First-principles data

Li$_{11}$Ta$_{3}$O$_{12}$F$_{2}$ in P1, H$_{\mathrm{i}}$; the study of a defect in HSE06 (on r2SCAN+rVV10's structures); E$_{A}$ − E$_{VBM}$ of the defect (HSE06): 4.56 eV; deepest defect transition level measured from the nearer of the VBM and CBM (HSE06): 1.18 eV; HSE06 donor ionisation energy of interstitial hydrogen (level below E$_{C}$): 1.18 eV
CsInF$_{4}$ in Cmcm, Sn$_{\mathrm{In}}$; the study of a defect in HSE06 (on r2SCAN's structures); E$_{A}$ − E$_{VBM}$ of the defect (HSE06): 5.52 eV; deepest defect transition level measured from the nearer of the VBM and CBM (HSE06): 1.26 eV; HSE06 donor transition level of the dopant below the conduction-band minimum: 1.26 eV
CsIn$_{2}$F$_{7}$ in Cmmm, Sn$_{\mathrm{In}}$; the study of a defect in HSE06 (on r2SCAN's structures); E$_{A}$ − E$_{VBM}$ of the defect (HSE06): 5.18 eV